Crystal; Space group; System; Method; Remark; Result
low-cristobalite SiO2(101) carrying 4.9 single (non-geminal) silanols per nm²; -; "bis(ethylcyclopentadienyl)ruthenium adsorbed on a full inhibitor layer of (dimethylamino)trimethylsilane (bound by SiMe3(NMe2) + H* → SiC3H9* + C2H7N; 2.5 per nm²), less one molecule per cell,, A = 1.63 nm² per cell"; transition-state theory on ωB97M-V//r2SCAN+rVV10; "not checked against measurements; with estimated vibrations"; "E_a(molecular desorption, 250 °C) in the Arrhenius rate law 0.82 eV; common logarithm of k_des in s⁻¹ for the molecularly adsorbed species leaving intact at 150 °C 8.4; common logarithm of k_des in s⁻¹ for the molecularly adsorbed species leaving intact at 250 °C 10.3; common logarithm of k_des in s⁻¹ for the molecularly adsorbed species leaving intact at 350 °C 11.6"
amorphous InGaZnO4; -; "O atom (bonded to 1 In, 1 Ga and 2 Zn; to 1 In, 1 Ga and 1 Zn without the defect; 3.73 Å from the defect) at an O vacancy holding one H (charge -1; as H on metal; the missing O was bonded to 1 In, 1 Ga and 1 Zn; nearest metals In at 1.8 Å, Zn at 1.9 Å, Ga at 2.1 Å, In at 2.7 Å and In at 3.5 Å)"; LAK on r2SCAN geometries; "such values missed their lab check; a learned potential made the glass; it may ionize in a larger cell; metals trap two of the electrons, and in HSE06 such forms are almost never as stable as charge +1"; ¹⁷O quadrupole coupling constant (C_Q) -1.96 MHz
bare ruthenium (0001) facet; -; etch step HF(g) → F (on 3 Ru) + H (on 3 Ru) (HF breaking its H-F bond), surface area of 1.01 nm² per cell; RPBE//r2SCAN+rVV10; not checked against measurements; "ΔE_ads before reaction (negative if bound) 0.08 eV; reaction energy with the separated reactants as the zero of energy -0.41 eV"
isolated neutral Al–Ca atom pair; -; lowest-energy state found, ratio of the interatomic potential to the unscreened nuclear repulsion; scalar-relativistic r2SCAN; not checked against measurements; "screening function of the repulsive pair potential at 0.45 Å 0.103; screening function of the repulsive pair potential at 0.5 Å 0.0843; screening function of the repulsive pair potential at 0.6 Å 0.0595; screening function of the repulsive pair potential at 0.7 Å 0.0446; screening function of the repulsive pair potential at 0.8 Å 0.0350; screening function of the repulsive pair potential at 0.9 Å 0.0276"
the gas-phase dissociative ionization e⁻ + GaMe(tBu) → GaMe + tBu⁺ + 2 e⁻; -; -; PBE0-D3(BJ)//ωB97X-D3(BJ); not checked against measurements; thermodynamic threshold energy at 0 K 7.68 eV
splitting of chemisorbed HBr into bromine and hydrogen adatoms on Mo(110) pre-covered by bromine at 6.2 atoms/nm²; -; in-plane cell area 1.12 nm²; RPBE//rev-vdW-DF2; "the saddle is mainly another motion than the bond's breaking; the clean surface's value is doubtful"; ΔΔE_TS (covered − clean, each vs. gas phase) 0.24 eV
gaseous AlF2Br; -; name: bromodifluoroaluminium; ωB97M-V//ωB97X-D3(BJ); not checked against measurements; "vertical electron affinity EA_v 0.16 eV; adiabatic EA 1.07 eV; anion vertical detachment energy 2.28 eV"
SiHF2* dissociation to SiHF* and F* on Mo/Si-terminated t-MoSi2(110); -; -; RPBE//rev-vdW-DF2; not checked against measurements; surface reaction energy ΔE, each adsorbate in its own cell 0.37 eV
asymmetric 44.4° grain boundary (1 -11 5)/(-1 -1 1) (Σ21) in fcc Ir; -; -; PBEsol + Landauer transport; the same calculation in r2SCAN missed its lab check; "ASR (area-specific resistance) 0.612 fΩ m²; ⟨R⟩ for electrons impinging from the (1 -11 5) grain 56.7 %; ⟨R⟩ for electrons impinging from the (-1 -1 1) grain 53.1 %; Landauer conductance per unit cross-sectional area 0.8961 ×10¹⁵ S/m²"
gaseous SiCl2(NHMe2)⁻; -; doublet, in loosely held pieces, anion of: dichloro(dimethylamine)silicon; ωB97X-D3(BJ); -; "shortest silicon–chlorine distance 2.170 Å; silicon–nitrogen distance 1.953 Å"
zinc-blende Ge0.5Si0.5; -; interstitial P atom (P_{i}), ordered structure, +1 charge state; PBEsol (partly with r2SCAN force constants) + T-matrix; "not checked against measurements; from a small supercell, whose images affect the defect strongly; the real, disordered material conducts heat much less well; the force constants are rough"; frequency of resonant phonon scattering 1.9 THz
a-HfO2 surface, no adsorbates; -; top Hf atom (originally bonded to 5 O) carrying 2 hfac (the surface has 2 H on its O atoms), surface area of 1.19 nm² per cell; r2SCAN+rVV10; "a state may be metastable; crowded by its periodic images; one patch of a glass that a learned potential made"; "Bader net atomic charge (NAC) of Hf 2.78 e; total Bader charge of the ligands -1.60 e; outward relaxation of the Hf atom 0.28 Å; shortest hafnium–surface bond length 2.05 Å; N_b(Hf–surface), remaining 5"
CH3CH2CH2CH adsorbed on the Pt(111) surface; -; -; rev-vdW-DF2; this method missed its lab check; E_form using CH4 gas and H2 gas as references 2.22 eV
bare bixbyite In2O3(111); -; reaction In* + 3 Hhfac(g) → In vacancy holding 3 H + In(hfac)3(g) at a top In atom (originally bonded to 5 O), 1.78 nm² cell; rev-vdW-DF2//r2SCAN+rVV10; r2SCAN+rVV10 missed its lab check on which materials etch; net reaction energy per atom removed -1.09 eV
Rh(111) with adsorbed BH2OC(CH3)(CHC(CH3)(O)); -; -; detailed balance with unit sticking on optB88-vdW//rev-vdW-DF2; "the same calculation in rev-vdW-DF2 missed its lab check on binding energies; some starts fell apart, so it may be short-lived"; "log₁₀ of the desorption rate coefficient in s⁻¹ at 200 °C 0.6; log₁₀ of the desorption rate coefficient in s⁻¹ at 300 °C 3.8; log₁₀ of the desorption rate coefficient in s⁻¹ at 400 °C 6.1"
a Si dangling bond (backed by three C) near the interface of SiO2 on the polar faces of 4H-SiC; -; 0.8 Å into the 4H-SiC from interface 1, the Si face, (0001), of 4H-SiC against SiO2, total charge 0, reaction: Si-H + H2O → Si-OH + H2; r2SCAN + transition-state theory with a kT/h prefactor; "one path at one site in one model; not checked against measurements"; "log10 k_f (k_f in s⁻¹, ZPE-corrected) at 125 °C -9.2; log10 k_f (k_f in s⁻¹, ZPE-corrected) at 400 °C 0.1; base-10 logarithm of the reverse rate constant (s⁻¹) including zero-point energy at 125 °C -13.0; base-10 logarithm of the reverse rate constant (s⁻¹) including zero-point energy at 400 °C -2.2"
hexagonal Pd2Si; No. 189; randomly placed Si atoms on Pd sites, concentration 9% on the palladium sublattice, 5.8 per 100 sites overall; PBEsol; "many defects may have changed form on relaxing; a cell changed shape, which a film might not allow"; g(E_F), electronic density of states per atom at the Fermi level 0.26 states/(eV atom)
Si; -; In on a lattice site neighboring Sn on a lattice site (InSi–SnSi), charge 0, spin 1/2, about C3v symmetry, nucleus: Sn with 3 Si at 2.52 Å and 1 In at 2.80 Å, part of the defect and with the most spin; PBEsol on HSE06 geometries; -; site spin magnetisation (Voronoi-cell integration) 0.173 electrons
amorphous In-Zn oxide (In:Zn = 1:2); -; "O atom (bonded to 2 In and 3 Zn; 3.88 Å from the defect) at interstitial H (charge -1; as a hydroxyl; nearest metals In at 2.6 Å, Zn at 2.7 Å, In at 2.8 Å, Zn at 2.8 Å and Zn at 2.9 Å)"; HSE06 on r2SCAN geometries; "such values missed their lab check; a learned potential made the glass; metals trap two of the electrons, and in HSE06 such forms are almost never as stable as charge +1; includes a lasting rearrangement of the glass"; ¹⁷O quadrupole coupling constant (C_Q) -3.35 MHz
amorphous TiO2 with 4.1 OH per nm²; -; reaction OH* + aniline → NHPh* + H2O, 1.46 nm² cell, gas at 10 Pa; transition-state theory on rev-vdW-DF2//r2SCAN+rVV10; "this method missed its lab check on sticking probabilities; one patch of a glass that a learned potential made"; "Arrhenius activation energy of the surface reaction starting from the adsorbed state at 250 °C 0.92 eV; log10 of the first-order rate constant for reaction of the adsorbed species, in s⁻¹, at 250 °C 3.7; log k_b (base 10, backward reaction, s⁻¹) at 250 °C 8.0; log10 of the reactive sticking probability at 250 °C -4.7"
electron-impact cracking of Ir(O)H gas to IrO⁺ + H + 2e⁻; -; -; ωB97M-V//ωB97X-D3(BJ); not checked against measurements; thermodynamic threshold energy at 0 K 12.33 eV
an isolated pair of neutral Ar and Zr atoms; -; lowest electronic state found; scalar-relativistic r2SCAN; -; "excitation energy from the lowest to the next electron configuration found at 0.7 Å 0.77 eV; excitation energy from the lowest to the next electron configuration found at 0.8 Å 0.90 eV; excitation energy from the lowest to the next electron configuration found at 0.9 Å 0.33 eV; excitation energy from the lowest to the next electron configuration found at 1 Å 0.01 eV; excitation energy from the lowest to the next electron configuration found at 1.1 Å 0.01 eV; excitation energy from the lowest to the next electron configuration found at 1.2 Å 0.27 eV"
AlMe2(OiPr) adsorbed on β-Si3N4(0001) with 6.0 F and 6.0 NH per nm²; -; coverage 0.67 per nm², reacted: split into AlC4H10OF (with F from the surface, on F) and CH3 (on Si), 1 Al-C bond opened; HSE06-D3//r2SCAN+rVV10; "not checked against measurements; counts from the monomer, though the vapour can be largely dimers; other products may be lower"; energy of reactive adsorption from the gas phase, negative for exothermic adsorption -1.43 eV
free-standing (110) slab of tetragonal (P42/nmc) Hf0.5Zr0.5O2 with 6 cation layers; -; indexing cell 3.6 × 3.6 × 5.2 Å, alternate-plane Hf/Zr order, substitution per face: 2 × (2 F for one O) per 26 Å²; LDA on r2SCAN+rVV10 geometries; not checked against measurements; bulk energy difference ΔE, parent phase minus monoclinic (P21/c) phase 84.7 meV per cation